B2GP-PLYP-D3(BJ)//ωB97X-D3(BJ) run on gaseous ZrCl(NH2)3, name: triamidochlorozirconium (remark: not checked against measurements) finished: vertical ionisation energy (VIE) = 9.59 eV, adiabatic IE = 8.62 eV
PBE0-D3(BJ)//ωB97X-D3(BJ) run on gaseous TaHF, name: fluorohydridotantalum (remark: not checked against measurements; a ground state's spin is unsure) finished: vertical ionisation energy (VIE) = 7.95 eV, adiabatic IE = 7.60 eV, E(neutral) − E(anion) with both at the neutral equilibrium geometry = 0.92 eV, adiabatic electron affinity = 0.95 eV
CCSD(T)//ωB97X-D3(BJ) run on gaseous PtOCl, name: chlorooxoplatinum (remark: not checked against measurements; a ground state's spin is unsure) finished: vertical ionisation energy (VIE) = 10.63 eV, adiabatic IE = 10.59 eV, E(neutral) − E(anion) with both at the neutral equilibrium geometry = 2.94 eV, adiabatic electron affinity = 3.52 eV
CCSD(T)//ωB97X-D3(BJ) run on gaseous SbCl2(NHMe), name: dichloro(methylamido)antimony (remark: not checked against measurements) finished: vertical ionisation energy (VIE) = 9.54 eV, adiabatic electron affinity = 1.50 eV, vertical photodetachment energy of the anion = 2.75 eV
PBE0-D3(BJ)//ωB97X-D3(BJ) run on gaseous Nb(SH)2, name: bis(sulfanyl)niobium (remark: not checked against measurements) finished: vertical ionisation energy (VIE) = 7.71 eV, adiabatic IE = 7.29 eV, E(neutral) − E(anion) with both at the neutral equilibrium geometry = 0.99 eV
r²SCAN-D4//ωB97X-D3(BJ) run on gaseous Ga(OAc)2, name: bis(acetato)gallium (remark: not checked against measurements) finished: vertical ionisation energy (VIE) = 8.01 eV, adiabatic IE = 6.53 eV, E(neutral) − E(anion) with both at the neutral equilibrium geometry = 1.16 eV, EA (adiabatic, to the rearranged anion) = 2.15 eV, VDE of the rearranged anion = 3.52 eV
B2GP-PLYP-D3(BJ)//ωB97X-D3(BJ) run on gaseous Mg(CF3)Cl, name: chloro(trifluoromethyl)magnesium (remark: not checked against measurements) finished: vertical ionisation energy (VIE) = 11.07 eV, adiabatic IE = 9.95 eV, E(neutral) − E(anion) with both at the neutral equilibrium geometry = 0.42 eV, adiabatic electron affinity = 1.22 eV, vertical photodetachment energy of the anion = 1.98 eV
PBE0-D3(BJ)//ωB97X-D3(BJ) run on gaseous PH2Ph, name: phenylphosphine (remark: not checked against measurements) finished: vertical ionisation energy (VIE) = 9.07 eV, adiabatic IE = 8.12 eV
PBE0-D3(BJ)//ωB97X-D3(BJ) run on gaseous CH2BrI, name: bromoiodomethane finished: vertical ionisation energy (VIE) = 9.44 eV
PBE0-D3(BJ)//ωB97X-D3(BJ) run on gaseous SnO(OH), name: hydroxooxotin (remark: not checked against measurements) finished: vertical ionisation energy (VIE) = 10.10 eV, adiabatic IP (cation undergoes rearrangement) = 8.79 eV, E(neutral) − E(anion) with both at the neutral equilibrium geometry = 2.33 eV, adiabatic electron affinity = 2.63 eV, vertical photodetachment energy of the anion = 2.84 eV
r²SCAN-D4//ωB97X-D3(BJ) run on gaseous MoH(CO)3, name: tricarbonylhydridomolybdenum (remark: not checked against measurements) finished: vertical ionisation energy (VIE) = 8.32 eV, adiabatic IE = 7.38 eV, E(neutral) − E(anion) with both at the neutral equilibrium geometry = 2.25 eV, adiabatic electron affinity = 3.01 eV, vertical photodetachment energy of the anion = 3.32 eV
CCSD(T)//ωB97X-D3(BJ) run on gaseous InMe2(NH2), name: amidodimethylindium (remark: not checked against measurements) finished: vertical ionisation energy (VIE) = 8.83 eV, adiabatic IE = 8.11 eV, adiabatic electron affinity = 0.24 eV, vertical photodetachment energy of the anion = 0.92 eV
PBE0-D3(BJ)//ωB97X-D3(BJ) run on gaseous TaO, name: tantalum monoxide (remark: not checked against measurements) finished: vertical ionisation energy (VIE) = 7.82 eV, adiabatic IE = 7.80 eV
r²SCAN-D4//ωB97X-D3(BJ) run on gaseous SnFCl2, name: dichlorofluorotin (remark: not checked against measurements) finished: vertical ionisation energy (VIE) = 9.99 eV, adiabatic IE = 9.15 eV, E(neutral) − E(anion) with both at the neutral equilibrium geometry = 3.21 eV, adiabatic electron affinity = 3.97 eV, vertical photodetachment energy of the anion = 4.36 eV
r²SCAN-D4//ωB97X-D3(BJ) run on gaseous Ru(NMe2)2, name: bis(dimethylamido)ruthenium (remark: not checked against measurements) finished: vertical ionisation energy (VIE) = 6.43 eV, adiabatic IE = 6.21 eV, E(neutral) − E(anion) with both at the neutral equilibrium geometry = 0.53 eV
B2GP-PLYP-D3(BJ)//ωB97X-D3(BJ) run on gaseous SnH3(SiH3), name: trihydrido(silyl)tin (remark: not checked against measurements) finished: vertical ionisation energy (VIE) = 10.07 eV, adiabatic IE = 9.04 eV
r²SCAN-D4//ωB97X-D3(BJ) run on gaseous FeCl2, name: iron dichloride (remark: not checked against measurements) finished: vertical ionisation energy (VIE) = 9.76 eV, adiabatic IE = 9.61 eV, E(neutral) − E(anion) with both at the neutral equilibrium geometry = 2.08 eV, adiabatic electron affinity = 2.07 eV, vertical photodetachment energy of the anion = 2.17 eV
PBE0-D3(BJ)//ωB97X-D3(BJ) run on gaseous Os(OH), name: hydroxoosmium (remark: not checked against measurements; includes a large, rough spin-orbit shift) finished: vertical ionisation energy (VIE) = 8.31 eV
r²SCAN-D4//ωB97X-D3(BJ) run on gaseous COF2, name: carbonyl fluoride (remark: this method's mean absolute error is over its lab check's limit) finished: vertical ionisation energy (VIE) = 13.24 eV
r²SCAN-D4//ωB97X-D3(BJ) run on gaseous Mo(iPr)F5, name: pentafluoro(isopropyl)molybdenum (remark: not checked against measurements) finished: vertical ionisation energy (VIE) = 10.14 eV, E(neutral) − E(anion) with both at the neutral equilibrium geometry = 2.36 eV, adiabatic electron affinity = 2.98 eV, vertical photodetachment energy of the anion = 3.43 eV
CCSD(T)//ωB97X-D3(BJ) run on gaseous PCl2(SMe), name: dichloro(methanethiolato)phosphine (remark: not checked against measurements) finished: vertical ionisation energy (VIE) = 9.74 eV, adiabatic IE = 9.00 eV, adiabatic electron affinity = 1.15 eV, vertical photodetachment energy of the anion = 3.01 eV
CCSD(T)//ωB97X-D3(BJ) run on gaseous VO(OH), name: hydroxooxovanadium (remark: not checked against measurements) finished: vertical ionisation energy (VIE) = 8.49 eV, adiabatic IE = 7.93 eV, E(neutral) − E(anion) with both at the neutral equilibrium geometry = 1.14 eV, adiabatic electron affinity = 1.33 eV, vertical photodetachment energy of the anion = 1.39 eV
B2GP-PLYP-D3(BJ)//ωB97X-D3(BJ) run on gaseous NbF2Cl, name: chlorodifluoroniobium (remark: not checked against measurements) finished: vertical ionisation energy (VIE) = 8.55 eV, adiabatic IE = 8.29 eV, E(neutral) − E(anion) with both at the neutral equilibrium geometry = 1.14 eV
r²SCAN-D4//ωB97X-D3(BJ) run on gaseous HiPr-fmd, name: N,N'-diisopropylformamidine (remark: this method's mean absolute error is over its lab check's limit) finished: vertical ionisation energy (VIE) = 7.90 eV